First-principles data

With PBEsol on rescaled r²SCAN geometries, we obtain for a free-standing [0001] NW (diameter 0.96 nm) of palladium silicide (P-62m) (longitudinal transport at 300 K, one 18-atom Pd12Si6 unit per period) (remark: not checked against measurements) a ballistic Landauer conductance of 6.69 G₀, a Sharvin conductance per unit area of 0.722 ×10¹⁵ S/m², a per-area ballistic conductance ratio (G/A)/(G/A)_bulk of 1.51 and a σ/σ_bulk in the constant relaxation time approximation with τ = τ_bulk of 1.25.
With RPBE, we obtain for a Si dangling bond with three Si back-bonds near the SiO2/Si0.75Ge0.25(001) interface, the Si0.75Ge0.25 strained to Si (0.8 Å into the Si0.75Ge0.25 from interface 2, total charge 0, reaction: Si• + H2O → Si-OH + H) (remark: one path at one site in one model; the bonds that change differ from those named; the released atom ends up bonded, not free; the reactants have a lower arrangement; not checked against measurements) a barrier for the forward reaction of 0.91 eV and a ΔE = E_final − E_initial of 0.11 eV.
Calculations on an antiparallel-stacked SnSe2 bilayer in the AbC AcB configuration (notation starts at the bottom, capitals mark anions, charge added by symmetric dual gating, carriers thermalized at 300 K, structure kept fixed, step is the potential change from the lower vacuum to the upper, each extrapolated to the plane centered between the outermost atoms) with rev-vdW-DF2 with spin-orbit coupling (remark: the same calculation in r2SCAN+rVV10 missed its lab check) yield an electrostatic potential step Δφ at a 2D electron density of 3×10¹³ cm⁻² of -5.5 mV.
Calculations on a Zn atom (bonded to 4 O; 3.16 Å from the defect) at interstitial H (charge -1; as a hydroxyl; nearest metals Zn at 2.5 Å, Zn at 2.5 Å, Zn at 2.7 Å, Zn at 3.2 Å and Zn at 3.6 Å) in InGaZnO4 in a low-density amorphous state at 5.53 g/cm³ with HSE06 on r²SCAN geometries (remark: such values missed their lab check; a learned potential made the glass; it may ionize in a larger cell; metals trap two of the electrons, and in HSE06 such forms are almost never as stable as charge +1; includes a lasting rearrangement of the glass) yield a ⁶⁷Zn quadrupole coupling C_Q (eQV_zz/h) of -30.7 MHz.
Calculations on a free-standing 1.03 nm diameter [001] nanowire of WSi2 (I4/mmm) (48 atoms per repeat, as W16Si32, 300 K, current along the wire) with RPBE on rescaled r²SCAN geometries (remark: not checked against measurements) yield a ballistic Landauer conductance of 6.13 G₀, a Sharvin conductance per unit area of 0.564 ×10¹⁵ S/m², a per-area ballistic conductance ratio (G/A)/(G/A)_bulk of 3.96 and a σ/σ_bulk in the constant relaxation time approximation with τ = τ_bulk of 2.21.
With RPBE, we obtain for H_i at the Σ3 (112)[1-10] STGB in CsCl-type RuAl (areal solute density 1.15 atoms/nm²) (remark: not checked against measurements) a segregation energy at the most favourable site relative to the corresponding bulk RuAl site, negative if bound of -0.29 eV.
With PBEsol ΔSCF on r²SCAN+rVV10 geometries, we obtain for a C atom (bonded to 3 F, and to Al of the surface) of intact adsorbed CF3 on NiAl(110) (clean surface) (θ = 1.08 nm⁻²) (remark: its lab check passed, but had no case like this; at best metastable, as a reacted form is lower) a C 1s core-level binding energy relative to E_F (calibrated against one experimental peak) of 289.02 eV.
With optB88-vdW//rev-vdW-DF2, we obtain for the reaction Rh(MeCp)* + H* → Rh* + MeCpH* on Rh(111) (MeCpH: 1-methylcyclopentadiene) (remark: this method puts whole depositions too far uphill) an energy of reaction with all species adsorbed separately of 0.73 eV.
With transition-state theory on rev-vdW-DF2//r²SCAN+rVV10, we obtain for the reaction BuSH → SBu* + H* (by S-H scission; BuSH = butanethiol) on amorphous WO3 with 4.1 OH per nm² (a model of tungsten's native oxide) (1.46 nm² cell, gas at 10 Pa) (remark: this method missed its lab check on sticking probabilities; one patch of a glass that a learned potential made; the product can fall back, so it assumes a further step that takes 1 s; with estimated vibrations) a lg(r_net / s⁻¹) per site, competing pathways excluded, T = 150 °C of -10.7, a lg(r_net / s⁻¹) per site, competing pathways excluded, T = 250 °C of -11.2, a lg(r_net / s⁻¹) per site, competing pathways excluded, T = 350 °C of -11.5 and a lg(r_net / s⁻¹) per site, competing pathways excluded, T = 450 °C of -11.8.
Calculations on AlMe3 adsorbed on GaAs(100)-(2×2), ending in As dimers with one H each (molecular adsorption, coverage 0.78 nm⁻²) with r²SCAN+rVV10 yield an E_def(surface) of 0.06 eV, a distortion energy of the adsorbate, E_dist,ads of 0.18 eV, an interaction term of the adsorption energy, with adsorbate and surface in their deformed geometries of -1.14 eV and a ΔE_c,nl on adsorption (nonlocal dispersion term) of -0.34 eV.
With PBE0-D3(BJ)//ωB97X-D3(BJ), we obtain for the post-reaction complex of the ligand exchange RhCl3 + AlH3 → RhHCl2 + AlH2Cl in the gas phase (multiplicity: singlet) (remark: not checked against measurements; a ground state's spin is unsure) a ΔH_298 with respect to the isolated reactants of -463.1 kJ mol⁻¹.
With RPBE on rescaled rev-vdW-DF2 geometries, we obtain for substitutional Br at a lattice site 4.0 Å below the ferromagnetic Co(0001) surface (remark: the same calculation in rev-vdW-DF2 missed its lab check on pure metals) an E_sub (Br from HBr(g) − ½ H2(g), Co to FM bulk Co) of 3.65 eV.
Calculations on a Vac_N center in β-silicon nitride (N site, CN = 3 (Si), d_avg = 1.74 Å, M = 1 μB (q = -2), 0 μB (q = -3)) with r²SCAN (remark: a lower electronic state was found; such values missed their lab check) yield a structural relaxation energy of the q = -2 state from the atomic positions of the q = -3 state of 1.00 eV, a HR factor, q = -2, starting at the q = -3 geometry of 18, an effective vibrational energy ħΩ of the charge -2 state along the -2/-3 configuration coordinate of 49 meV, a structural relaxation energy of the q = -3 state from the atomic positions of the q = -2 state of 0.86 eV, a HR factor, q = -3, starting at the q = -2 geometry of 15 and an effective vibrational energy ħΩ of the charge -3 state along the -2/-3 configuration coordinate of 49 meV.
Calculations on the band of the C-H stretch of CH3 bonded to N (the 3rd highest in wavenumber of 5 such; one mode per cell) at the reacting site after the step Hf(NMe2)4 → Hf(NMe2)3* + NMe2* on adsorbate-free Ru(0001) (simulation cell of 1.0 nm²) with rev-vdW-DF2 (remark: not checked against measurements; the product may have lower forms) yield an IR band intensity per simulation cell (electric field along the surface normal) of 1.3 km/mol.
Calculations on wurtzite Zn0.67Mg0.33O with Se on 2.08% of the anion sites (stress-free, one quasi-random Zn32Mg16O47Se cell) with r²SCAN+rVV10 yield an average effective coordination number of Zn of 3.9, a mean bond length around Zn of 1.976 Å, an average effective coordination number of Mg of 4.0, a mean bond length around Mg of 1.966 Å, an average effective coordination number of O of 4.0 and a mean bond length around O of 1.971 Å.
Calculations on LaRhAs (I41md) (r2SCAN structure) with LAK yield a ballistic conductance per unit area across the (001) plane of 0.246 ×10¹⁵ S/m², a ballistic conductance per unit area across the (100) plane of 0.330 ×10¹⁵ S/m², a ballistic conductance per unit area across the (110) plane of 0.394 ×10¹⁵ S/m², a ballistic conductance per unit area across the (101) plane of 0.336 ×10¹⁵ S/m² and a ballistic conductance per unit area across the (111) plane of 0.393 ×10¹⁵ S/m².
With rev-vdW-DF2 with HSE06 band edges, we obtain for a Cr_Mg center in rock salt magnesium oxide (chemical potentials referenced to the elemental phases) (remark: not checked against measurements) a defect formation enthalpy with the Fermi energy at midgap of 2.05 eV and a favoured charge state with the Fermi energy at the middle of the band gap of 1 e.
Calculations on a Mg_C center in diamond (carbon) (q = +1, spin state 2S = 3) with r²SCAN yield an on-site force constant of Mg along the softest direction of 24.0 eV/Å², an intermediate principal on-site spring constant k_mid of magnesium of 24.0 eV/Å² and an on-site force constant of Mg along the stiffest direction of 24.1 eV/Å².
Calculations on a stack of α-In2Se3-type Ga2Se3 (fourfold side up), α-In2Se3-type Ga2Se3 (fourfold side down) and α-In2Se3-type Ga2Se3 (fourfold side down) (bottom to top) in AcBbA BaAcB AbBcA stacking (stacking notation starts at the bottom, capitals mark anions) with r²SCAN+rVV10 (remark: not checked against measurements; rough, as the gap is nearly or fully closed) yield an E_VBM − E_vac(top) at 0.32 of the way from Γ to M of -6.372 eV, a layer-resolved VBM weight (layer 1, numbered bottom to top) of 0.00 %, a layer-resolved VBM weight (layer 2, numbered bottom to top) of 0.00 %, a layer-resolved VBM weight (layer 3, numbered bottom to top) of 100 %, a Γ-point CB edge position vs. top vacuum level of -6.246 eV and a layer 1 character of the conduction-band minimum (bottom layer = 1) of 49 %.
With GGA-PBEsol, we obtain for Cl hopping between interstitial positions in boron nitride (F-43m) (path: the lowest for long-range travel, charge +1) (remark: not checked against measurements) an E_m of 2.52 eV, a migration volume ΔV_m = ∂E_m/∂P of -1.2 Å³, a strain derivative of the migration barrier for biaxial strain in the (001) plane (tensile positive), minimum over orientations of -59 meV/%, a dE_m/dε for in-plane biaxial strain, (001) plane (ε > 0 in tension, max. over orientations) of 122 meV/%, a min. dE_m/dε over orientations (uniaxial stress ∥ [110], tensile ε > 0) of -117 meV/% and a maximum strain derivative of the migration barrier over orientations, uniaxial stress along [110] (tensile strain positive) of 193 meV/%.
Calculations on Mo on W's site in 2H-WS2 (P63/mmc) (in the growth that favours it most, with chemical potentials relative to the elements of -0.23 eV for Mo and 0 eV for W) with r²SCAN+rVV10 with HSE06 band edges (remark: not checked against measurements) yield a formation energy (charge 0, Fermi level at VBM) of -0.01 eV and a defect formation enthalpy with the Fermi energy at midgap of -0.01 eV.
With r²SCAN on r²SCAN+rVV10 geometries, we obtain for an O atom (bonded to H and C) of intact adsorbed HCOOH on dried amorphous SiO2 substrate with exposed, strained silicon sites and 1.4 × 10¹⁴ free OH groups per cm² (θ = 0.69 nm⁻²) (remark: one small patch, and a learned potential made the glass; the surface is metastable, as it has a lower form; at best metastable, as a reacted form is lower) a Bader atomic charge q(O) in the electronic ground state of -1.17 e.
With rev-vdW-DF2, we obtain for Pt(111) slab with a CH adsorbate layer (A = 1.29 nm²) a work function at an adsorbate density of 0.8 nm⁻² of 5.73 eV, an average net Bader charge on each adsorbate at 0.8 nm^-2 of -0.13 e, a work function at an adsorbate density of 2.3 nm⁻² of 5.32 eV, an average net Bader charge on each adsorbate at 2.3 nm^-2 of -0.14 e, a work function at an adsorbate density of 4.7 nm⁻² of 4.70 eV and an average net Bader charge on each adsorbate at 4.7 nm^-2 of -0.14 e.
Calculations on a Ga atom (bonded to 5 O; 2.44 Å from the defect) at interstitial H (charge -1; as H on metal; nearest metals Ga at 1.6 Å, Ga at 2.4 Å, Ga at 2.6 Å, Ga at 2.9 Å and Ga at 2.9 Å) in Ga2O3 (amorphous) with HSE06 on r²SCAN geometries (remark: such values missed their lab check; a learned potential made the glass; the structure isn't a minimum in HSE06; usually not the lowest form at this charge) yield a nuclear quadrupole coupling constant C_Q of ⁷¹Ga of 19.6 MHz.
Calculations on isolated Zn atom on substrate-free 1H-NbS2 single layer with a through-thickness S divacancy, one S atom missing from each face at the same lateral site (transition state for permeation through the layer) with rev-vdW-DF2 yield a distance from the sheet's mid-plane of 0.11 Å, a Bader charge of Zn of -0.19 e, a Hirshfeld magnetic moment of Zn of 0.00 μ_B, a total magnetic moment of 0 μ_B, a r_min(Zn–Nb) of 2.49 Å and a ΔE_def(sheet) of 1.35 eV.
Calculations on AlN, layered hexagonal, buckling suppressed by constraint, cation-site dopants Mg (16.7%) and Hf (16.7%) (zero stress, one Al32Mg8Hf8N48 special quasirandom structure (SQS)) with DFT-LDA (remark: the same calculation in HSE06 missed its lab check) yield a theoretical E_g (counting any defect levels) of 1.13 eV.
With RPBE//r²SCAN+rVV10, we obtain for the reaction Si3H8(g) → Si2H5* + SiH3* (dissociative adsorption) at two bonded surface atoms (bare Ge and bare Ge) on otherwise hydrogen-terminated Ge(110) surface (surface supercell of 1.36 nm²) (remark: not checked against measurements) an adsorption energy before reaction, E(adsorbed) − E(separated) of 0.32 eV and a reaction energy relative to the separated reactants of -0.59 eV.
With r²SCAN+rVV10, we obtain for imidazole adsorbed on hydroxylated monoclinic HfO2(-111), with 2.3 terminal OH and 2.3 bridging OH per nm² (molecular adsorption, coverage 0.76 nm⁻²) a length of the shortest adsorbate-to-surface N-Hf bond of 2.33 Å and a largest change in C–N bond distance upon adsorption of -0.017 Å.
Calculations on an isolated neutral Be–Nb atom pair (lowest-energy electronic solution found, vs. two non-interacting atoms) with scalar-relativistic CCSD(T) (remark: not checked against measurements) yield an interaction energy at a separation of 1.4 Å of 5.884 eV, an interaction energy at a separation of 1.5 Å of 3.847 eV, an interaction energy at a separation of 1.6 Å of 2.503 eV, an interaction energy at a separation of 1.8 Å of 0.732 eV, an interaction energy at a separation of 2 Å of -0.326 eV and an interaction energy at a separation of 2.2 Å of -0.838 eV.
Calculations on Si-C bond breaking by OH⁻ in the water-solvated SiF3-CH3 cluster model of a low-permittivity organosilicate (microsolvated by 4 extra waters, 1 mol/L etchant, associative route) with ωB97M-V/C-PCM//B3LYP-D4 (remark: this method missed its lab check; the change with temperature is unreliable) yield a log10 of the reaction rate per bond in 1/s from the Eyring equation at 80 °C with 1 M etchant of -7.4.
Calculations on single Sn atom on freestanding 1T-SnS2 monolayer with one S vacancy in the top S layer (adsorbed from above, 47-atom sheet supercell) with HSE06+rVV10 on r²SCAN+rVV10 geometries yield a HOMO level, with the atom-side vacuum level as zero of -6.06 eV and a lowest unoccupied molecular orbital (LUMO) energy with respect to the vacuum on the atom's side of the sheet of -4.76 eV.
Calculations on platinum substituted for one ruthenium atom 2.2 Å beneath the CsCl-type RuSi(110) surface terminated by both ruthenium and silicon with rev-vdW-DF2 (remark: this method missed its lab check on pure metals) yield a ΔE_sub (Pt from Pt(s), Ru to Ru(s)) of 0.29 eV and a segregation energy relative to the equivalent site 4.2 Å below the surface (negative if this site is favored) of -0.35 eV.